First-principles data

Formula & Space group & System & Functional & Remark & Result \\
\hline
single gas-phase pair of neutral P and W atoms & - & lowest-energy electronic solution found, vs. two non-interacting atoms & scalar-relativistic r2SCAN & not checked against measurements & E$_{int}$ at R = 0.6 Å 848.2 eV; E$_{int}$ at R = 0.7 Å 499.9 eV; E$_{int}$ at R = 0.8 Å 308.7 eV \\
a-In–Ga–Zn–O with cation ratio In:Ga:Zn = 3:1:2 & - & In atom (bonded to 5 O; 3.02 Å from the defect) at an O vacancy holding two H (charge +2; as one H on metal and a hydroxyl; the missing O was bonded to 4 In; nearest metals In at 2.0 Å, In at 2.2 Å, In at 2.3 Å, In at 2.5 Å and Ga at 3.5 Å) & HSE06 on r2SCAN geometries & such values missed their lab check, which had only other elements; a learned potential made the glass; includes a lasting rearrangement of the glass; the sign means little, as η is near 1 & quadrupole coupling constant C_Q of ¹¹⁵In 141 MHz \\
YZn3 & Pnma & r2SCAN structure, axes b < a < c & r2SCAN with spin–orbit coupling & - & v$_F$ (Fermi-surface average) 5.06 ×10⁵ m/s \\
single gas-phase pair of neutral H and Nb atoms & - & lowest electronic state found, head-on collision, vs. center-of-mass energy & scalar-relativistic Hartree-Fock & not checked against measurements & minimum approach distance at an energy of 1 eV 1.293 Å; minimum approach distance at an energy of 3 eV 1.182 Å; minimum approach distance at an energy of 10 eV 0.977 Å; minimum approach distance at an energy of 30 eV 0.752 Å; minimum approach distance at an energy of 100 eV 0.522 Å; minimum approach distance at an energy of 300 eV 0.335 Å \\
reaction [Zn(H$_2$O)$_6$]²⁺ + C$_2$H$_6$O$_2$ ⇌ [Zn(C$_2$H$_6$O$_2$)(H$_2$O)$_4$]²⁺ + 2 H$_2$O in aqueous solution & - & ligand, in any protonation state: ethylene glycol & r2SCAN-D4/SMD//B3LYP-D4 with 12 explicit outer waters & the same calculation in ωB97M-V/SMD missed its lab check; the method's mean absolute error on like measurements is 1.9 log units & log10 of the stability constant at 25 °C 1.6 \\
second intermediate in the aqueous cleavage of the Sn-O bond of Sn(OH)3-OSi(OH)3 (a cluster model of a silicate of Sn) by H2O2 (keeping its O-O bond) & - & 3 further explicit waters, etchant at 1 mol/L, a path on which the metal first binds the new group; at this point: with the bond whole and a new group other than water on the metal & B3LYP-D4/C-PCM & - & Sn-O bond distance (bond to the leaving group) 2.328 Å \\
a-SiO$_2$ (4.1 OH/nm²) & - & etch step (*O)2Si(OH)2 + H2O(g) → (*O)Si(OH)3 + *OH (H2O breaking the Si-O back bond; once the site has reacted with 1 H2O), scission of the 1.63 Å bond at the Si with starting Si-O bonds of 1.62, 1.63, 1.63 and 1.64 Å, in-plane cell area 1.45 nm² & transition-state theory on HSE06-D3(BJ)//r2SCAN+rVV10 with a CCSD(T) cluster correction & r2SCAN+rVV10 missed its lab check on barriers; a higher saddle may lie on the way; one patch of a glass that a learned potential made; one site of one small amorphous model; the surface is metastable, as it has a lower form & base-10 logarithm of the reaction rate in s⁻¹ per unoccupied site, starting from the gaseous reactant at 1 Torr and 250 °C -10.1; base-10 logarithm of the reaction rate in s⁻¹ per unoccupied site, starting from the gaseous reactant at 1 Torr and 600 °C -5.3; log10(k/s⁻¹) for barrier crossing from the adsorbed state at 25 °C -19.1; log10(k/s⁻¹) for barrier crossing from the adsorbed state at 250 °C -5.6; log10(k/s⁻¹) for barrier crossing from the adsorbed state at 600 °C 1.6 \\
gas-phase reaction BHMe2 → BMe2 + H & - & - & ωB97M-V//PBE0-D3(BJ) & not checked against measurements & bond dissociation enthalpy, ΔH_298 437.7 kJ mol⁻¹; ΔG (298 K, 1 bar) 403 kJ mol⁻¹; ΔG (500 K, 1 bar) 378 kJ mol⁻¹; ΔG (700 K, 1 bar) 352 kJ mol⁻¹ \\
melt-quenched amorphous InGaZnO$_4$ (quench rate 3 K/ps) & - & Zn atom (bonded to 5 O; to 6 O without the defect; 2.48 Å from the defect) at interstitial H (charge -1; as H on metal; nearest metals In at 1.9 Å, Zn at 1.9 Å, Zn at 2.5 Å, In at 3.2 Å and In at 3.3 Å) & HSE06 on r2SCAN geometries & such values missed their lab check; a learned potential made the glass; usually not the lowest form at this charge; includes a lasting rearrangement of the glass; the sign means little, as η is near 1 & ⁶⁷Zn C_Q -21.3 MHz \\
NH$_2$- and NH-covered beta-phase Si$_3$N$_4$(0001) (6.0 and 6.0 per nm², respectively) & - & Hf atom (bonded to 4 F, and to N of the surface) of intact adsorbed HfF4, coverage = 0.67/nm2 & r2SCAN on r2SCAN+rVV10 geometries & less sure, as electrons probably drifted into a level that the hole pulls down & Bader charge on core-ionised Hf, counting the hole's positive charge 2.90 e; increase in the adsorbate's Bader electron population with the core hole (an overestimate of the charge transfer) 0.29 \\
a free-standing (100) film of 6 cation layers cut from antipolar orthorhombic (Pbca) ZrO2 & - & indexed on a 10.1 × 5.3 × 5.1 Å cell, with 2 × (O replaced by NH) on each face per 27 Å² cell & HSE06 on r2SCAN+rVV10 geometries & not checked against measurements; sensitive to the arrangement of H & vacuum-level difference ΔE$_{vac}$ between the two sides (absolute value) 0.00 eV; ionisation energy change ΔIE from the bare film (bulk band-edge reference, two-face average) -1.54 eV \\
appearance of Cl⁺ from gaseous BOCl under electron impact (co-products: BO + 2 e⁻) & - & - & r2SCAN-D4//ωB97X-D3(BJ) & not checked against measurements & E$_{th}$ (thermochemical, 0 K) 18.10 eV \\
tetragonal (P42/nmc) HfO$_2$ doped with 9.38 at.% Ti (cation basis) & - & fully relaxed, single Hf$_{29}$Ti$_3$O$_{64}$ SQS & r²SCAN & not checked against measurements; the tetragonal cell is distorted, and is tetragonal only on average & theoretical band gap E$_g$ (counting any defect levels) 3.80 eV \\
carbon-depositing step CH$_2$C* → CH$_2$* + C* on mixed aluminum/nickel-terminated NiAl(110) & - & - & harmonic transition-state theory on RPBE//rev-vdW-DF2 & - & decadic logarithm of the forward rate coefficient in s⁻¹ at 200 °C -5.5; decadic logarithm of the forward rate coefficient in s⁻¹ at 300 °C -2.3; decadic logarithm of the forward rate coefficient in s⁻¹ at 400 °C 0.0; log10 of the reverse rate constant in s⁻¹ at 300 °C, per site at unit coverages 6.2 \\
bare Ru(0001) surface & - & reaction Ru(tmm)(CO)3 → Ru(tmm)(CO)2* + CO* (Ru(tmm)(CO)3 = tricarbonyl(trimethylenemethane)ruthenium) at a full inhibitor layer of CF3COOH (bound by CF3COOH → C2O2F3* + ½ H2; 6.3 per nm²), surface cell area 1.57 nm² & optB88-vdW//r2SCAN+rVV10 & not checked against measurements; a structure isn't fully relaxed; a surface atom is drawn up, over an unknown barrier; its electronic state is in doubt; other bonds change too; the inhibitors move aside, over an unknown barrier; the top may be a constrained point on the way into the layer & apparent barrier (transition state vs. separated reactants) 5.34 eV; ΔE‡ shift of the TS level by the inhibitor (inhibited − uninhibited, best site on each) 8.49 eV \\
HfSi$_2$ & Cmcm, no. 63 & - & RPBE & not checked against measurements & Schottky disorder energy per formula unit, well-separated vacancies 1.70 eV; formation energy of a well-separated antisite pair 4.53 eV; Hf Frenkel defect formation energy per pair, non-interacting limit 6.32 eV; Si Frenkel defect formation energy per pair, non-interacting limit 3.87 eV \\